Compound, Symmetry, Method, Rigidity modulus [GPa], Elastic modulus [GPa]
La₄Au₃Zn₄Si₃ (lanthanum gold zinc silicide), Amm2, DFT (r2SCAN), 36, 96
Th₃C₂S₂, R3̄m, r²SCAN+rVV10, 24, 63